First-principles data

B3LYP-D4/C-PCM run on Si nitride Si-N bond cleavage by H₂F₃⁻ (Si(NHSiH₃)(NH₂)₂-NH₂ cluster, aqueous phase), 3 further explicit waters, etchant at 1 mol/L, associative path (remark: this method missed its lab check; ωB97M-V's Si-N barriers are far below those from measured etch rates) finished: free energy rise between the two structures that determine the ωB97M-V barrier (25 °C) = 19.7 kJ mol⁻¹
PBEsol ΔSCF on r2SCAN+rVV10 geometries run on bare anatase-phase TiO₂ (101) substrate, F atom (bonded to Mo, and to Ti of the surface; one of 2 alike) of intact adsorbed MoF6, coverage 0.86 per nm² (remark: its lab check passed, but had no case like this; at best metastable, as a reacted form is lower) finished: F 1s core ionization energy (relative to the vacuum level of the surface with no adsorbate, calibrated using one experimental peak) = 690.57 eV
LAK on r2SCAN geometries run on amorphous In-Ga-Zn oxide (In:Ga:Zn = 5:1:6), Zn atom (bonded to 3 O and 1 H; to 4 O without the defect; 1.72 Å from the defect) at an O vacancy with one H 3.2 Å away (charge -1; as H on metal; the missing O was bonded to 1 In, 1 Ga and 1 Zn; the metals nearest to the vacant site are In at 1.7 Å, In at 2.0 Å, In at 2.3 Å, Zn at 2.3 Å and Zn at 3.7 Å) (remark: such values missed their lab check; a learned potential made the glass; the structure isn't a minimum in HSE06; metals trap two of the electrons, and in HSE06 such forms are almost never as stable as charge +1) finished: ⁶⁷Zn quadrupolar coupling constant C_Q = 33.8 MHz
r²SCAN run on amorphous oxide with a metal composition of In:Ga:Zn = 1:4:1, O atom (bonded to 3 Ga; 3.41 Å from the defect) at interstitial H (charge +1; as a hydroxyl; nearest metals Ga at 2.3 Å, Ga at 2.4 Å, Ga at 2.7 Å, Ga at 3.0 Å and Ga at 3.0 Å) (remark: not checked against measurements; a learned potential made the glass; without the cell's charged background, about 0.2 eV higher per unit of positive charge; with the core hole its sign may differ) finished: initial-state oxygen 1s core-electron binding energy minus its mean value in the film without defects = -0.19 eV, initial-state O 1s core-level shift (CLS) from the same atom's binding energy in the pristine structure = -0.07 eV